First-principles data

Task: estimate the DFT (PBEsol) result for Ta2GeTe (Imm2, No. 44) (-1.5% (010) biaxial strain).
Answer: calculated band gap 0.00 eV

Task: estimate the LAK result for ordered AgBiSe1.5S0.5 (Imm2, No. 44) (cell parameters taken from Na2Bi2Se3S).
Answer: calculated band gap 0.37 eV

Task: estimate the DFT (PBEsol) result for a nanosheet of ordered W0.5Mo0.5S2 (uniaxial strain ε_yy = +2%, y in-plane and ⊥ shortest lattice vector).
Answer: calculated band gap 1.74 eV

Task: estimate the SCAN result for silver indium sulfide (AgInS2) (I-42d, No. 122) (cell parameters taken from AgGaS2).
Answer: calculated band gap 0.91 eV
Measurements on unstrained AgInS2 (chalcopyrite, I-42d) find a band gap of 1.87 eV (direct).

Task: estimate the hybrid DFT (HSE06) result for TiSiC2 (R3m, No. 160) ([0001] axis strained uniaxially by +2%).
Answer: calculated band gap 1.94 eV

Task: estimate the HSE06@PBE result for hexagonal lithium antimonide (cell parameters taken from Li3Bi).
Answer: calculated band gap 1.06 eV
As measured, Li3Sb (hexagonal, P63/mmc) has a band gap of 1.0 eV (n-type).

Task: estimate the GW (G0W0@LDA) result for tetragonal perovskite lead titanate ([110] axis strained uniaxially by +1.5%).
Answer: calculated band gap 3.53 eV

Q: What does hybrid DFT (HSE06) give for ordered CdTe0.5Se0.5 (P4mm, No. 99)?
A: The calculated band gap is 0.00 eV.